Simulation summary

Task: estimate the PBE0-D3(BJ)//ωB97X-D3(BJ) result for the gas-phase ion-pair formation e⁻ + Ir(allyl)2 → Ir(allyl)⁺ + allyl⁻ + e⁻ (remark: not checked against measurements).
Answer: thermochemical threshold E_th(0 K) 10.17 eV

Q: What does r2SCAN+rVV10 give for the etch step (*Si)2(*SiCl)SnCl + HCl(g) → (*Si)(*SiCl)SnCl2 + *SiH (HCl breaking the Sn-Si back bond; Sn in place of the reacting Si atom) on Si(100)-(2×1), with one Cl on each dimer atom (1.18 nm² cell) (remark: not checked against measurements)?
A: The pre-reaction adsorption energy (negative = favorable) is -0.20 eV and the energy of the product state with respect to the non-interacting reactants is 0.16 eV.